DFT results

When a (20-1)-oriented surface of In3AsTe3 in Cm (Te termination above In and, on the other side, In termination above As) is calculated with r2SCAN+rVV10, the surface energy averaged over both terminations is 0.50 J/m2 and the mean tensile surface stress τ (in-plane average) is 0.1 N/m. When the (100) surface of NdRh2P2 in P4/nmm (ending in NdRh2P2 over NdRh2P2) is calculated with r2SCAN, the surface formation energy is 1.12 J/m2. We ran r2SCAN on a (100)-oriented surface of zircon erbium orthovanadate (O termination above ErVO2) (remark: 4f levels left out) and found that its energy of occupied surface states above the valence band maximum is 0.39 eV and its azimuthally averaged tensile surface stress is 1.6 N/m. When PaOIBr in R3m is calculated with r2SCAN+rVV10, the absolute value of the spin moment μS at the Pa site (SOC included) is 0.58 μB and the total ms (with SOC) is 0.94 μB per formula unit. When Cl_F in rutile magnesium fluoride in P4_2/mnm is calculated with HSE06, the (+1/+2) CTL above the VBM is 0.25 eV, the (+1/+2) CTL below the CBM is 9.22 eV, the (0/+1) CTL above the VBM is 1.52 eV and the (0/+1) CTL below the CBM is 7.95 eV. When a (11-1)-oriented surface of Cd2Zn2Te3Se in C2 (ZnTe termination above CdTe and, on the other side, Se termination above CdZn) is calculated with r2SCAN+rVV10, the surface energy averaged over both terminations is 0.42 J/m2 and the mean tensile surface stress τ (in-plane average) is 0.3 N/m. We ran r2SCAN on a (111)-oriented surface of Sr3Pt2O6 in C2/c (Sr termination above Sr and 2 O) and found that its surface formation energy is 0.89 J/m2. When a (112)-oriented surface of Hf3ZrO8 in I-42m (2 O termination above 2 O and Hf3Zr, from the bulk band edges) is calculated with r2SCAN, the ionization energy is 7.56 eV. We ran r2SCAN with HSE06 band edges on V_Tl in TlAlSiO4 in Pnma (remark: further charges may be stable) and found that its zero-phonon line (ZPL) for electron capture at q = 0 is 3.53 eV, its Franck–Condon relaxation energy on electron trapping by the 0 charge state is 1.28 eV, its mean phonon energy Eph for capture of an electron by the 0 charge state is 76 meV, its classical ΔEb for nonradiative electron capture at charge 0 is 0.99 eV, its vertical emission energy for radiative electron capture by the 0 state is 2.25 eV and its emission linewidth at 300 K for electron capture by the 0 charge state is 0.77 eV. When Ar migration by the interstitial mechanism in Ge (diamond-cubic, charge 0) is calculated with RPA+ on r2SCAN's orbitals, the ΔEm for three-dimensional migration is 1.30 eV. We ran HSE06 on Al_i in 2H-tungsten diselenide (remark: further charges may be stable) and found that its (+2/+3) CTL above the VBM is 0.04 eV, its (+2/+3) CTL below the CBM is 1.48 eV, its (+1/+2) CTL above the VBM is 0.35 eV, its (+1/+2) CTL below the CBM is 1.17 eV, its (0/+1) CTL above the VBM is 1.46 eV and its (0/+1) CTL below the CBM is 0.06 eV. We ran HSE06 on Al_Mg in MgCd2ZnSe4 in I-4 and found that its (0/+1) CTL above the VBM is 2.20 eV and its (0/+1) CTL below the CBM is 0.03 eV. We ran HSE06 on Y on Hf's site next to a vacancy of O in monoclinic HfO2 in P21/c (remark: shallow levels aren't counted) and found that its upper limit of the stable charge-state range is 1 e and its lower limit of the stable charge-state range is -2 e. We ran r2SCAN+rVV10 with HSE06 band edges on W on Ta's site in Rb2CuTaSe4 in Fddd and found that its unpaired electron count at charge +1 is 0.00, its unpaired electron count at charge 0 is 1 and its unpaired electron count at charge -1 is 2. We ran r2SCAN+rVV10 on a (10-14)-oriented surface of LaAgTeS in R-3m (AgS termination above LaTe, from the bulk band edges) and found that its ionization energy is 5.10 eV. When Sb_Te in RhGeTe in Pbca is calculated with r2SCAN with HSE06 band edges, the unpaired electron count at charge 0 is 1 and the unpaired electron count at charge -1 is 0.00.